| formula | symmetry | case | functional | remark | result |
|---|---|---|---|---|---|
| α-cristobalite SiO2(101) surface with 4.9 single silanol groups per nm² | - | band of the Hf-O stretch of OH bonded to Hf (the highest in wavenumber of 3 such; one mode per cell) at the reacting site after the step O-Hf(C5H5)(OH)2* + H2O → O-Hf(OH)3* + CpH (earlier: HfCp(NMe2)3 binds at O-H and loses NMe2 as HNMe2, then H2O replaces the grafted group's NMe2 with OH, releasing HNMe2 (twice)), cell area 1.6 nm² | PBEsol | the product may have lower forms | mean length of the stretching bonds 1.906 Å |
| HfO2/SiO2/Si0.75Ge0.25(001) (channel strained to Si) | - | Si atom (bonded to 1 H at 1.49 Å, 2 Si at 2.35 Å and 1 Ge at 2.40 Å; bonded to the added H; 1.5 Å into the Si0.75Ge0.25 from the Si0.75Ge0.25/SiO2 interface at the channel's upper face) at a Si vacancy with added H (charge -1; 2.6 Å into the Si0.75Ge0.25 from the Si0.75Ge0.25/SiO2 interface at the channel's upper face) in a stack | HSE06 | one small model of the interface; the alloy is an ordered stand-in | intrinsic-atomic-orbital (IAO) charge of Si (ground state) -0.06 e |
| monoclinic hafnium dioxide | - | Y–Ti complex (Y_Hf–Ti_Hf), charge 0, spin 1/2, about C1 symmetry, nucleus: O with 3 Hf at 2.04 to 2.15 Å, 2.69 Å from the atom with the most spin | HSE06 | a lower, rearranged state exists | principal ¹⁷O hyperfine value (smallest in size) 0.93 MHz; principal ¹⁷O hyperfine value (middle in size) 1.05 MHz; principal ¹⁷O hyperfine value (largest in size) -16.2 MHz; core-polarization part of the isotropic ¹⁷O hyperfine coupling 4.64 MHz |
| beta-gallia | - | Se on the O site (Se_O), off-site Se on a threefold O site with two octahedral Ga neighbors, q = +2, 1×10²⁰ cm⁻³ defects, no phonon scattering by free carriers, averaged over crystal directions | r2SCAN + T-matrix and Boltzmann transport | this method missed its lab check on dopants that give free carriers; the defect's scattering is probably a little low | lattice thermal conductivity at 300 K (free paths limited by boundaries to 20 nm) 4.84 W/(m K); lattice thermal conductivity at 300 K (free paths limited by boundaries to 100 nm) 7.21 W/(m K); lattice thermal conductivity at 300 K (free paths limited by boundaries to 1000 nm) 10.6 W/(m K) |
| 3C-silicon carbide | F-43m | Ga on the C site (Ga_C), net charge: +1, number of unpaired electrons: 2 | PBEsol | rough, as its electronic state depends on the k-points | distance from Ga to Si (the 4 nearest Si) 2.21 Å |
| bare β-Mo2N(001) | - | ordered monolayer of the amine C4H11N (R-NH2 → RNH2*, R = butyl) | optB88-vdW on rev-vdW-DF2 geometries | this kind of calculation missed its lab check; r2SCAN+rVV10's magnetism here may be an artefact | packing density with the lowest energy per molecule (out of 3.69 and 5.54) 3.69 molecules/nm² |
| TiB2 | P6/mmm | AlB2-type structure, in tension along [10-10], other stresses relaxed | RPBE | the same calculation in r2SCAN missed its lab check | ideal tensile strength (first peak of the true stress) 50.6 GPa |
| Al(C2H5)Cl2 adsorbed on the ZrAl3(110) surface, D0₂₃ structure, Al-terminated | - | - | rev-vdW-DF2 | - | zero-point energy change on adsorption 0 eV; net Bader charge on the adsorbate -1.11 e; work function change on adsorption (one adsorbate per 1.47 nm²) 0.25 eV; highest harmonic wavenumber of the adsorbate 2963 cm-1 |
| Si(100)-(2×1), with one OH and one H on each dimer, and every OH on the same side of the row | - | Sn atom (in Cl3Sn; bonded to 3 Cl, and to Si of the surface) of reacted SnCl4 (split into Cl3Sn (on Si) and Cl (on Si)), coverage 0.85 per nm² | PBEsol ΔSCF on r2SCAN+rVV10 geometries | not checked against measurements; the surface is metastable, as it has a lower form; other products may be lower; less sure, as electrons probably drifted into a level that the hole pulls down | core-level Sn 3d5/2 binding-energy shift (relative to Sn bonded to 4 Cl in gaseous SnCl4) -3.41 eV |
| wurtzite beryllia | P63mc | H at an interstitial site (H_i), spin-polarized, total moment 1 μB at charge state 0 and 0 μB at charge state -1 | r²SCAN | one charge is never the lowest (negative U); this method missed its lab check | transition level above valence band (0/-1) 4.04 eV; transition level below conduction band (0/-1) 4.52 eV |
| Ca and Zr co-doped wurtzite AlN (8.33% and 8.33% of cation sites, respectively) | - | (0001) film, εxx = εyy = +2%, single SQS cell (Al40Ca4Zr4N48), lowest unconstrained switching pathway found, 48 f.u. switched | HSE06 on r2SCAN+rVV10 geometries | - | calculated band gap (at the transition state) 3.54 eV |
| amorphous oxide with a metal composition of In:Ga:Zn = 1:1:2 | - | 11 O atoms (those within 4 Å of the defect) at an O vacancy holding one H (charge -1; as H on metal; the missing O was bonded to 2 In and 2 Zn; nearest metals Zn at 1.9 Å, In at 2.1 Å, Zn at 2.7 Å, In at 3.0 Å and Ga at 3.2 Å) | r²SCAN | not checked against measurements; a learned potential made the glass; metals trap two of the electrons, and in HSE06 such forms are almost never as stable as charge +1; without the cell's charged background, about 0.2 eV higher per unit of positive charge | mean initial-state O 1s binding-energy shift (relative to the same atoms without the defect) 0.13 eV |
| hafnon (hafnium orthosilicate) | - | Pt on the Hf site (Pt_Hf) | G₀W₀@r2SCAN + r2SCAN relaxation energies | spin-orbit coupling matters here, and is left out; less sure for a partly filled d or f shell; an unsure finite-size correction; the host's gap may be too narrow; not converged with the cell's size; not checked against measurements | transition level above valence band (-2/-4) 5.84 eV |
| fragmentation of surface-bound SiCl3CH3 into CH3 and SiCl3 adsorbates on NiSi(010) (Ni and Si in the terminating layer, unit cell edges b < a < c) | - | - | RPBE//rev-vdW-DF2 | a lower path, on which other bonds change too, may exist; only an estimate, as no saddle converged; the reactant is unbound in this method, so this means little | activation barrier from the adsorbed reactant 2.12 eV |
| cubic yttrium(III) oxide | - | H–Ge complex (H_i–Ge_Y), charge +1, spin 1/2, on the Y site with 6 O at a mean 2.28 Å, about C1 symmetry, nucleus: O with 1 Ge at 1.82 Å and 3 Y at 2.32 to 2.47 Å, 1.82 Å from the atom with the most spin | DD-PBE0 on HSE06 geometries | this charge is never the stable one | isotropic ¹⁷O hyperfine coupling a -42.1 MHz; axial ¹⁷O hyperfine coupling b (A∥ = a + 2b) -14.0 MHz; quadrupole coupling eQVzz/h of ¹⁷O -4.81 MHz; net spin on the atom (in its Voronoi cell) 0.081 electrons |
| the reaction SiH2I2* → SiH2I* + I* on Co/Si-terminated CoSi(100) precovered with 2.6 acac per nm² | - | 1.56 nm² cell, acac: acetylacetonate | rev-vdW-DF2 | this method missed its lab check on clean surfaces' barriers; the layer rearranges into a higher form than its reference, and a lower one may exist | reverse activation barrier from the separately adsorbed products 0.26 eV |
| wurtzite ZnO(0001) sandwiched between short-circuited Co(0001) electrodes | - | 8 cation planes thick, hcp Co strained to fit the film, abrupt single-domain model, at the interface that the polarization points toward | r2SCAN+rVV10 | not checked against measurements; an electrode reconstructed | areal density of contacts from the film's Zn to the electrode's Co 33.3 per nm²; shortest length of contacts from the film's Zn to the electrode's Co 2.50 Å; mean length of contacts from the film's Zn to the electrode's Co 2.73 Å |
| cubic ordered AlSb0.75As0.25 | P-43m | Cu on the Al site (Cu_Al), alloy with ordered site occupancies | DD-RSH-CAM | spin-orbit coupling matters here, and is left out; less sure for a partly filled d or f shell; this method missed its lab check | transition level above valence band (0/-1) 0.36 eV; transition level below conduction band (0/-1) 1.12 eV; transition level above valence band (-1/-2) 0.84 eV; transition level below conduction band (-1/-2) 0.63 eV |
| a-Zn2SiO4 | - | reaction Zn-O + HF → Zn-F + H-O of one molecule with one Zn-O bond, one typical site: 2.05 Å bond, attacked Zn with 4 O neighbors, leaving O with 1 Si and 2 Zn neighbors, angles to the bond 104° and 116° | r2SCAN+rVV10 | not checked against measurements; a learned potential made the glass; the search is unsure in glasses with a metal | energy of the molecule beside the bond before it reacts (relative to the free gas and the empty glass) -0.36 eV |
| amorphous In-Ga-O with In:Ga = 1:2 | - | Ga atom (bonded to 4 O; 3.88 Å from the defect) at interstitial H (charge -1; as a hydroxyl; nearest metals Ga at 2.4 Å, Ga at 2.6 Å, In at 2.7 Å, Ga at 2.9 Å and In at 2.9 Å) | r²SCAN | such values missed their lab check; a learned potential made the glass; metals trap two of the electrons, and in HSE06 such forms are almost never as stable as charge +1; includes a lasting rearrangement of the glass | quadrupole coupling C_Q of ⁷¹Ga -16.4 MHz; field-gradient asymmetry η 0.57 |
| germanium-I | - | C–As complex (C_Ge–As_Ge), at the measured lattice, charge -1, C3v symmetry, atom: the defect's C, with 3 Ge as neighbours | r²SCAN | the cell may be too small; may depend on the cell's size and k-points | single-atom (Einstein) wavenumber (stiffest axis, with all other atoms held) 643 cm-1; single-atom (Einstein) wavenumber (middle axis, with all other atoms held) 642 cm-1; single-atom (Einstein) wavenumber (softest axis, with all other atoms held) 187 cm-1 |
| hfac ligand transfer from BH2OC(CF3)(CHC(CF3)(O))* to the Ru(0001) surface to give BH2* | - | hfac: hexafluoroacetylacetonate | optB88-vdW//rev-vdW-DF2 | the same calculation in rev-vdW-DF2 missed its lab check; a lower, chelated state may have been missed | activation barrier from the adsorbed reactant 0.72 eV |
| Si vacancy with 4 N in place of 4 C beside it near the interface of nitrided SiO2 on the polar faces of 4H-SiC | - | 3.2 Å from interface 1 into the 4H-SiC, Si-face (0001) 4H-SiC in contact with nitrided SiO2 | r²SCAN | one site in one model; shallow levels aren't counted | stable charge with the Fermi level at the VBM of 4H-SiC 2 e; stable charge with the Fermi level at the CBM of 4H-SiC 0.00 e |
| β-silicon nitride | - | H–vacancy complex (H_i–V_N), nitrogen site having 3 silicon neighbours, mean distance 1.74 Å, excess of spin-up over spin-down worth 0 μB at charge 0 and 1 μB at charge -1, charge 0 relaxed to a metastable form | HSE06 | one charge is never the lowest (negative U); one vibration describes it poorly; from an extrapolated curve; such barriers missed their lab check, and real ones can be far lower | classical capture barrier from the configuration-coordinate curves (electron capture at charge 0) 0.08 eV |
| gas-phase reaction SiCl4 + CH3C(O)OH → SiCl3OC(CH3)(O) + HCl | - | - | PBE0-D3(BJ)//ωB97X-D3(BJ) | - | reaction enthalpy at 298 K 5.0 kJ/mol |
| amorphous In-Ga-O with In:Ga = 1:5 | - | Ga atom (bonded to 4 O; 3.51 Å from the defect) at an O vacancy (charge 0; the missing O was bonded to 1 In and 2 Ga; nearest metals Ga at 1.4 Å, In at 1.7 Å, Ga at 2.6 Å, Ga at 3.5 Å and Ga at 3.5 Å) | r²SCAN | such values missed their lab check; a learned potential made the glass; includes a lasting rearrangement of the glass | quadrupole coupling C_Q of ⁷¹Ga 16.5 MHz; field-gradient asymmetry η 0.87 |
| ordered Hf0.5Zr0.5O2 | Pc | vacancy–Sc complex (V_O–Sc_Hf), polar orthorhombic phase, Hf and Zr in alternate (001) planes, charge 0, spin 1/2, on the O site with 2 Hf and 1 Zr at a mean 2.11 Å, about C1 symmetry, nucleus: Zr with 6 O at 2.02 to 2.22 Å, with the most spin | DD-PBE0 on HSE06 geometries | the isotropic part is numerically unsure by about 3 MHz; the isotropic part lacks core polarization | isotropic ⁹¹Zr hyperfine coupling a -70.6 MHz |
| gaseous Al2Cl6 | - | name: aluminium trichloride dimer | G0W0@ωB97X-D3(BJ)//ωB97X-D3(BJ) | not checked against measurements | binding energy of occupied level 2 (counted from the highest, with levels of like energy grouped) 12.5 eV; binding energy of occupied level 3 (counted from the highest, with levels of like energy grouped) 12.8 eV; binding energy of occupied level 4 (counted from the highest, with levels of like energy grouped) 13.3 eV; binding energy of occupied level 5 (counted from the highest, with levels of like energy grouped) 14.0 eV; binding energy of occupied level 6 (counted from the highest, with levels of like energy grouped) 14.8 eV; binding energy of occupied level 7 (counted from the highest, with levels of like energy grouped) 15.5 eV |
| elementary step MoO2I2* → MoOI2* + O* on CO-covered Mo(321) with 7.2 preadsorbed CO per nm² | - | surface cell area 1.11 nm² | RPBE//rev-vdW-DF2 | the layer rearranges into a higher form than its reference, and a lower one may exist; it may split as it lands; the saddle has no imaginary mode on a rigid slab; the surface itself rearranges | activation barrier from the adsorbed reactant 0.36 eV |
| H interstitial in 2:1:3 (In:Ga:Zn) amorphous In-Ga-Zn oxide | - | mean over 4 sites with 1 In + 1 Ga + 1 Zn around the hydroxyl's O | HSE06 | a learned potential made the glass; not checked against measurements | lowest single-hop barrier (charge +1, the proton moves to another O) 0.48 eV |
| AlN (hexagonal, P63mc) with 2.78% Pb occupancy on the Al site (1.3×10²¹ cm⁻³) | - | periodic dopants in charge state q = 0, undoped lattice parameters from r2SCAN, w/o SOC | HSE06 on r2SCAN geometries | not checked against measurements | calculated mean energy of the majority-spin impurity band in the gap (above the valence band edge) 2.92 eV; calculated bottom of the majority-spin impurity band in the gap (above the valence band edge) 2.74 eV; calculated top of the majority-spin impurity band in the gap (above the valence band edge) 2.99 eV; filling of the majority-spin impurity band in the gap 100 %; share on Pb of the majority-spin impurity band in the gap 36 %; share on Pb's neighbors of the majority-spin impurity band in the gap 52 % |
| gas-phase dissociative electron attachment e⁻ + Sn(iPr)(NMe2) → Sn(iPr) + NMe2⁻ | - | - | CCSD(T)//ωB97X-D3(BJ) | not checked against measurements | thermochemical threshold energy at 0 K 2.33 eV |